crystal & symmetry & theory & result \\
\hline
Y$_2$GaSi$_2$ & No. 71 & HSE06 hybrid DFT & bulk modulus K 87 GPa \\
MgCd$_2$SSe$_2$ & No. 36 & r2SCAN meta-GGA & volume 26.7 Å³ per atom \\